With one-shot HSE06 on r2SCAN+rVV10 orbitals and geometries, we obtain for a self-standing TiO2(100) film of 6 cationic layers derived from the bulk brookite structure (indexed on a 9.2 × 5.4 × 5.1 Å cell, bare) (remark: not checked against measurements; these methods wrongly put other TiO2 phases below rutile) an energy relative to the bulk rutile (P42/mnm) phase of 239.7 meV per cation and an energy of the crystal that it was cut from relative to the bulk rutile (P42/mnm) phase of -42.7 meV per cation.